Simulation summary

compound, symmetry, system, theory, remark, result
an isolated pair of neutral Cd and Pt atoms, -, "lowest electronic state found, spin-unrestricted", scalar-relativistic r²SCAN, -, net number of unpaired spins (1.6 Å apart) 0.00; net number of unpaired spins (1.8 Å apart) 0.00; net number of unpaired spins (2 Å apart) 0.00; net number of unpaired spins (2.2 Å apart) 0.00
wurtzite GaN with Li on 4.17% of the cation sites and Nb on 4.17% of the cation sites, -, "stress-free, one quasi-random Ga44Li2Nb2N48 cell", LDA, the same calculation in r2SCAN+rVV10 missed its lab check, optical permittivity perpendicular to c 5.91; optical permittivity along c 6.14
ZnTe, F-43m, Ta on Zn's site, r²SCAN+rVV10 with HSE06 band edges, a charge may not be stable, zero phonon line (hole capture at charge 0) 1.67 eV; relaxation energy (hole capture at charge 0) 0.23 eV; mean phonon energy (hole capture at charge 0) 16 meV; lower bound on the Huang Rhys factor (hole capture at charge 0) 14.7; classical barrier to nonradiative capture (hole capture at charge 0) 2.18 eV; emission width at 300 K (hole capture at charge 0) 0.26 eV
amorphous Al2O3 with 7.2×10¹⁴ OH/cm², -, "reaction O-[C3H9Si]* + MoF6 → O-MoF5* + [C3H9Si]F at a full inhibitor layer of (dimethylamino)trimethylsilane (bound by SiMe3(NMe2) + H* → SiC3H9* + C2H7N; 2.7 per nm²), 1.11 nm² cell, gas at 10 Pa", transition-state theory on r²SCAN+rVV10, not checked against measurements; one patch of a glass that a learned potential made; the slab has a lower form; with estimated vibrations, "log10 of the net rate per site in s⁻¹, ignoring competing reactions (250 °C) -5.4; log10 of the net rate per site in s⁻¹, ignoring competing reactions (400 °C) -4.5; log10 of the net rate per site in s⁻¹, ignoring competing reactions (550 °C) -3.8"
InN, #186, "Be_In at the (0001) I1 stacking fault, charge -1", HSE06 on r²SCAN geometries, not checked against measurements, "segregation energy (on the site nearest the fault plane, negative if bound, from the side of the polar fault on which the guest's energy is lower) 0.116 eV; segregation energy (on the lowest site near the fault, negative if bound, from the side of the polar fault on which the guest's energy is lower) -0.002 eV"
oxygen vacancy (V_O) close to the interface between amorphous HfO2 and amorphous Al2O3, -, "0.9 Å into the amorphous Al2O3 from interface 1, total charge +2, reaction: H in the O vacancy + H on a nearby anion → the vacancy + H2", HISS + transition-state theory with a kT/h prefactor, one path at one site in one model; the reactants have a lower arrangement; not checked against measurements, log10 of the zero-point-corrected forward rate per second (at 125 °C) 10.5; log10 of the zero-point-corrected forward rate per second (at 400 °C) 11.7
ZnIr5Mg2B2, #127, r2SCAN structure, r2SCAN, -, ballistic conductance per area (across the (001) plane) 0.834 ×10¹⁵ S/m²; ballistic conductance per area (across the (100) plane) 0.421 ×10¹⁵ S/m²; ballistic conductance per area (across the (110) plane) 0.393 ×10¹⁵ S/m²; ballistic conductance per area (across the (101) plane) 0.809 ×10¹⁵ S/m²; ballistic conductance per area (across the (111) plane) 0.789 ×10¹⁵ S/m²
Q³ α-cristobalite SiO2(101) surface (4.9 SiOH nm⁻²), -, "gain peak (mostly the antisymmetric deformation of CH3 bonded to N) in the infrared difference spectrum (after less before, reacting groups only, field normal to the surface, 20 cm-1 line width) of the step O-H* + SiMe2(NMe2)2 → O-SiMe2(NMe2)* + HNMe2, 1.6 nm² cell", r²SCAN+rVV10, not checked against measurements; the product may have lower forms, "infrared intensity gained (per cell, as that of one line of the same height) 8.0 km/mol"
"t-ZrO2 (100) slab in vacuum (P42/nmc, 8 cation layers)", -, "indexed on a 3.6 × 3.6 × 5.2 Å cell, with 1 H2O taken up on each face per 37 Å² cell", one-shot HSE06 on r²SCAN+rVV10 orbitals and geometries, not checked against measurements; it may have no barrier to the lower form; only metastable, energy relative to the bulk monoclinic (P21/c) phase and free H2O at 0 K 294.5 meV per cation
BN, F-43m, "B on N's site, in its lowest form at each charge", DD-r²SCAN, the spin is unsure; not checked against measurements, transition level above valence band (0/-1) 2.96 eV; pressure coefficient of the transition level's height above the valence band (0/-1) 2 meV/GPa; pressure coefficient of the transition level's depth below the conduction band (0/-1) 2 meV/GPa
gas-phase ion-pair formation e⁻ + Mg(NEt2)(OH) → Mg(NEt2)⁺ (rearranged) + OH⁻ + e⁻, -, -, r²SCAN-D4//ωB97X-D3(BJ), not checked against measurements, thermochemical threshold energy at 0 K 9.53 eV
gas-phase dissociative ionization e⁻ + ZnMe(StBu) → ZnMe⁺ + StBu + 2 e⁻, -, -, r²SCAN-D4//ωB97X-D3(BJ), not checked against measurements, thermochemical threshold energy at 0 K 10.85 eV
wurtzite BeO, P63mc, "F on O's site, in its lowest form at each charge", HSE06, not checked against measurements, "lowest principal value of the elastic dipole (positive if it expands the crystal) (charge -1, Fermi level at the valence band top) 8.7 eV; middle principal value of the elastic dipole (positive if it expands the crystal) (charge -1, Fermi level at the valence band top) 9.3 eV; highest principal value of the elastic dipole (positive if it expands the crystal) (charge -1, Fermi level at the valence band top) 20.5 eV"
"a-Si2N2O surface with 1.7 NH2 nm⁻², 3.4 OH nm⁻² and 3.4 NH nm⁻²", -, "HfCl4 adsorbed, 1.18 nm² cell, gas at 10 Pa", transition-state theory on r²SCAN+rVV10, not checked against measurements; includes a surface proton's move; one patch of a glass that a learned potential made; the slab has a lower form, "log10 of the equilibrium fractional coverage by the intact molecule, ignoring reactions (250 °C) 0.0"
clean Ru(0001) surface, -, "reaction [C2H3O2]* + Hf(OtBu)4 → OtBu* + [C2H3O2]Hf(OtBu)3* (Hf(OtBu)4 = tetrakis(tert-butoxo)hafnium) at a full inhibitor layer of acetic acid (bound by AcOH → C2H3O2* + ½ H2; 7.6 per nm²), less one molecule per cell,, 1.57 nm² cell", optB88-vdW//r²SCAN+rVV10, "not checked against measurements; from a constrained structure, not a true saddle; its electronic state is in doubt", transition-state energy (relative to the separated reactants) 3.78 eV; activation barrier (from the adsorbed state) 4.79 eV
ZrHfO4, #7, "(V(Hf)–H(i)) defect complex, polar orthorhombic phase, Hf and Zr in alternate (001) planes, charge -3", r2SCAN, -, Bader charge of Zr (one atom 3.3 Å from the defect's centre) 2.66 e; Bader charge of O (one atom 3.3 Å from the defect's centre) -1.32 e; Bader charge of Hf (one atom 3.3 Å from the defect's centre) 2.65 e; Bader charge of O (one atom 3.4 Å from the defect's centre) -1.33 e; Bader charge of Zr (one atom 3.4 Å from the defect's centre) 2.66 e; Bader charge of Zr (one atom 3.5 Å from the defect's centre) 2.63 e
the reaction CoH(PF3)4(g) + 2 SiHCl3(g) → CoSi(s) + SiCl4(g) + 4 PF3(g) + 1/2 H2(g) + 2 HCl(g), -, -, ωB97M-V with measured sublimation enthalpies and rev-vdW-DF2's formation energy of the solid, this method missed its lab check, reaction enthalpy at 298 K 1.12 eV
single Cu adatom at a close-packed step on the Mo(110) surface, -, -, transition-state theory on PBEsol with r²SCAN+rVV10's prefactor, the same calculation in r2SCAN+rVV10 missed its lab check on barriers, rate per path of hopping on the terrace (25 °C) 3.7e+07 s⁻¹; rate per path of hopping on the terrace (100 °C) 2.9e+08 s⁻¹; rate per path of hopping on the terrace (250 °C) 3e+09 s⁻¹; rate per path of hopping on the terrace (400 °C) 1.1e+10 s⁻¹
Si3N4/Si(001) interface, -, Si atom (bonded to 4 N at 1.71 to 1.81 Å; 2.4 Å from the defect's centre; 1.6 Å into the amorphous Si3N4 from the interface) at interstitial H (charge +1; 1.5 Å into the amorphous Si3N4 from the interface) in a stack, HSE06, one small model of the interface, intrinsic-atomic-orbital (IAO) charge of Si (ground state) 1.47 e
amorphous Si3N4 with surface densities of 4.3 NH2 and 4.3 NH per nm², -, "bis(ethylcyclopentadienyl)ruthenium adsorbed on a full inhibitor layer of HCOOH (bound by HCOOH + NH2* → CHO2* + NH3; 4.3 per nm²), 1.16 nm² cell, gas at 10 Pa", transition-state theory on optB88-vdW//r²SCAN+rVV10, not checked against measurements; one patch of a glass that a learned potential made; the slab has a lower form; with estimated vibrations, "log10 of the equilibrium fractional coverage by the intact molecule, ignoring reactions (250 °C) -2.5"
formation of [Cu(C2H2O2S)(H2O)2]⁻ from [Cu(H2O)4]⁺ and C2H2O2S²⁻ in aqueous solution with release of 2 H2O, -, "ligand, in any protonation state: thioglycolate", r²SCAN-D4/SMD//B3LYP-D4 with 12 explicit outer waters, the same calculation in ωB97M-V/SMD missed its lab check; the method's mean absolute error on like measurements is 1.9 log units, log10 of the binding constant at 25 °C 14.0
"Br-covered Al(111) at a coverage of 4.8 Br atoms/nm², starting from the clean surface", -, "reaction Br(g) → Br(surface), 0.83 nm² cell", r²SCAN+rVV10, "this method missed its lab check; a rebuilt layer, which a real surface needn't reach", mean reaction energy (from zero up to this coverage) -3.06 eV
monoclinic HfO2, -, point defect Ta(i), DD-RSH-CAM, a lower state may be missing; this method missed its lab check, highest stable charge 5 e; lowest stable charge -1 e
wurtzite GaN, P63mc, "Ga on N's site, net spin 2 μB at charge +2 and 3 μB at charge +1", r2SCAN, this method missed its lab check, transition level above valence band (+2/+1) 0.64 eV; transition level below conduction band (+2/+1) 1.73 eV
the reaction Cu(dmap)2* → Cu(CH3N(CH3)CH2CH(CH2)O)(dmap)* + H* on Al-terminated θ-CuAl2(001), -, dmap: 1-dimethylamino-2-propoxide, RPBE//rev-vdW-DF2, this method puts whole depositions too far uphill; a bond is so stretched that an adsorbate may be little more than its pieces, reaction energy (each species adsorbed separately) 0.74 eV
InP (F-43m) with Si on 3.7% of the P sites (7.3×10²⁰ cm⁻³), -, "periodic array of neutral dopants, at the undoped r2SCAN+rVV10 lattice, site symmetry -43m", r2SCAN, not checked against measurements, mean nearest-neighbor distance of Si 2.542 Å; displacement of Si from the lattice site 0.00 Å; mean nearest-neighbor distance of the replaced atom in the undoped host 2.549 Å
dissociation of SiI2* into SiI* and I* on the Si-terminated TiSi(210) surface (lattice parameters b < c < a), -, -, RPBE//rev-vdW-DF2, not checked against measurements; a bond is so stretched that an adsorbate may be little more than its pieces, reaction energy (each species adsorbed separately) 0.08 eV
gaseous OsS2⁻, -, "doublet, anion of: osmium disulfide", r²SCAN-D4//ωB97X-D3(BJ), -, electronic energy of the quartet relative to the doublet 0.23 eV
product complex for the gas-phase ligand-exchange reaction InCl3 + Al(C2H5)3 → In(C2H5)Cl2 + Al(C2H5)2Cl, -, singlet, ωB97M-V//ωB97X-D3(BJ), not checked against measurements, enthalpy at 298 K relative to the separated reactants -208.6 kJ/mol
am-InGaZnO4, -, "Zn atom (bonded to 3 O; to 4 O without the defect; 3.97 Å from the defect) at interstitial H (charge -1; as a hydroxyl; nearest metals Ga at 2.3 Å, In at 2.4 Å, Ga at 2.4 Å, Ga at 2.6 Å and In at 3.0 Å)", r2SCAN, "not checked against measurements; a learned potential made the glass; metals trap two of the electrons, and in HSE06 such forms are almost never as stable as charge +1; includes a lasting rearrangement of the glass; without the cell's charged background, about 0.2 eV higher per unit of positive charge; with the core hole its sign may differ", initial-state Zn 1s binding-energy shift (relative to its element's mean in the defect-free film) 0.40 eV; initial-state Zn 1s binding-energy shift (relative to the same atom without the defect) 0.20 eV
"Ge:Bi (Fd-3m, [Bi] = 3.4×10²⁰ cm⁻³, 0.781% of Ge sites)", -, "periodic array of neutral dopants, at the undoped r2SCAN lattice, no spin-orbit coupling, conduction band edge taken at L", TASK on r²SCAN geometries, not checked against measurements, Fermi level above the conduction band edge (undoped host with as many electrons in rigid bands) 0.275 eV; density of states at the Fermi level (undoped host with as many electrons in rigid bands) 2e+21 per eV per cm³
gas-phase dissociative ionization e⁻ + SiMe2Et → SiMeEt⁺ + CH3 + 2 e⁻, -, -, PBE0-D3(BJ)//ωB97X-D3(BJ), not checked against measurements, thermochemical threshold energy at 0 K 10.27 eV